Simulation summary

When monoclinic YBi3S6 in P21/m is calculated with r²SCAN+rVV10, the elastic constant (C44) is 12.0 GPa, the elastic constant (C55) is 14.2 GPa, the elastic constant (C66) is 25.2 GPa, the elastic constant (C15) is 3.3 GPa, the elastic constant (C25) is 4.3 GPa and the elastic constant (C35) is -3.1 GPa.
We ran r²SCAN+U on triclinic V4O5F7 in P1 and found that its elastic constant (C24) is 1.7 GPa, its elastic constant (C25) is 3.4 GPa, its elastic constant (C26) is 0.1 GPa, its elastic constant (C34) is -9.1 GPa, its elastic constant (C35) is -1.7 GPa and its elastic constant (C36) is 1.7 GPa.
We ran r2SCAN on monoclinic Y4GaAsS2 in P2/m and found that its elastic constant (C46) is 19.8 GPa.
We ran r²SCAN+U on triclinic Bi17W3O33 in P1 and found that its elastic constant (C45) is 2.0 GPa, its elastic constant (C46) is 1.8 GPa and its elastic constant (C56) is -0.8 GPa.
When orthorhombic Ca3Al in Pnma is calculated with r2SCAN, the elastic constant (C11) is 45.8 GPa, the elastic constant (C12) is 19.1 GPa, the elastic constant (C13) is 22.9 GPa, the elastic constant (C22) is 49.4 GPa, the elastic constant (C23) is 14.7 GPa and the elastic constant (C33) is 26.4 GPa.
When monoclinic ordered SnTe0.25Se0.25S0.5 in P2/m is calculated with r²SCAN+rVV10, the elastic constant (C44) is 48.9 GPa, the elastic constant (C55) is 49.3 GPa, the elastic constant (C66) is 34.0 GPa, the elastic constant (C15) is -22.8 GPa, the elastic constant (C25) is 20.9 GPa and the elastic constant (C35) is 0.5 GPa.
We ran r2SCAN on monoclinic CuMg5O6 in C2/m and found that its elastic constant (C46) is -22.4 GPa.
We ran r2SCAN on tetragonal Ir2TaGa in P4/mmm and found that its elastic constant (C11) is 469 GPa, its elastic constant (C12) is 160 GPa, its elastic constant (C13) is 197 GPa, its elastic constant (C33) is 422 GPa, its elastic constant (C44) is 141 GPa and its elastic constant (C66) is 99.4 GPa.
We ran r2SCAN on monoclinic Zr2CO in C2/c and found that its elastic constant (C46) is -7.2 GPa.
When orthorhombic LaCo2Ni3 in Pmma is calculated with r2SCAN, the elastic constant (C44) is 50.1 GPa, the elastic constant (C55) is 56.9 GPa and the elastic constant (C66) is 61.0 GPa.
When Sc2FeRu5B2 in P4/mbm is calculated with r2SCAN, the elastic constant (C11) is 340 GPa, the elastic constant (C12) is 179 GPa, the elastic constant (C13) is 151 GPa, the elastic constant (C33) is 390 GPa, the elastic constant (C44) is 118 GPa and the elastic constant (C66) is 107 GPa.
We ran r2SCAN on tetragonal TaO2 in I41/a and found that its elastic constant (C16) is -6.2 GPa.
When tetragonal Ba2Pd4AuGe3 in P-4m2 is calculated with r2SCAN, the elastic constant (C11) is 117 GPa, the elastic constant (C12) is 57.7 GPa, the elastic constant (C13) is 81.6 GPa, the elastic constant (C33) is 111 GPa, the elastic constant (C44) is 25.9 GPa and the elastic constant (C66) is 11.2 GPa.
We ran r2SCAN on tetragonal Sr2Pt4Si3Sb in P-4m2 and found that its elastic constant (C11) is 172 GPa, its elastic constant (C12) is 72.9 GPa, its elastic constant (C13) is 108 GPa, its elastic constant (C33) is 167 GPa, its elastic constant (C44) is 48.1 GPa and its elastic constant (C66) is 24.7 GPa.
We ran r²SCAN+rVV10 on triclinic C14H20O6 in P-1 and found that its elastic constant (C44) is 3.3 GPa, its elastic constant (C55) is 3.7 GPa, its elastic constant (C66) is 9.4 GPa, its elastic constant (C14) is -0.9 GPa, its elastic constant (C15) is 0.8 GPa and its elastic constant (C16) is 0.6 GPa.
We ran r²SCAN+U on perovskite YTiO3 in Pnma and found that its elastic constant (C11) is 311 GPa, its elastic constant (C12) is 159 GPa, its elastic constant (C13) is 158 GPa, its elastic constant (C22) is 262 GPa, its elastic constant (C23) is 107 GPa and its elastic constant (C33) is 290 GPa.
When Hf2O(AsO4)2 in C2/m is calculated with r2SCAN, the elastic constant (C11) is 130 GPa, the elastic constant (C12) is 66.5 GPa, the elastic constant (C13) is 22.3 GPa, the elastic constant (C22) is 338 GPa, the elastic constant (C23) is 49.8 GPa and the elastic constant (C33) is 138 GPa.
When triclinic C16H20N4O4 in P-1 is calculated with r²SCAN+rVV10, the elastic constant (C45) is 3.2 GPa, the elastic constant (C46) is -1.3 GPa and the elastic constant (C56) is -1.3 GPa.
We ran r2SCAN on LaPd3Si2 in C2/m and found that its elastic constant (C46) is 10.0 GPa.
When La5YSe6 in C2/m is calculated with r²SCAN+rVV10, the elastic constant (C11) is 122 GPa, the elastic constant (C12) is 43.7 GPa, the elastic constant (C13) is 66.0 GPa, the elastic constant (C22) is 123 GPa, the elastic constant (C23) is 66.1 GPa and the elastic constant (C33) is 99.2 GPa.
We ran r2SCAN on SrCuScTeS2 in Cmcm (remark: elastically unstable) and found that its elastic constant (C44) is -14.0 GPa, its elastic constant (C55) is 30.3 GPa and its elastic constant (C66) is 37.4 GPa.
When YMg2Au8 in C2/m is calculated with r2SCAN, the elastic constant (C46) is -8.7 GPa.
We ran r2SCAN on Hf6C5O in C2/m and found that its elastic constant (C46) is 9.8 GPa.
When monoclinic AuS in C2/m is calculated with r²SCAN+rVV10, the elastic constant (C11) is 35.1 GPa, the elastic constant (C12) is 17.8 GPa, the elastic constant (C13) is 28.3 GPa, the elastic constant (C22) is 124 GPa, the elastic constant (C23) is 28.8 GPa and the elastic constant (C33) is 51.7 GPa.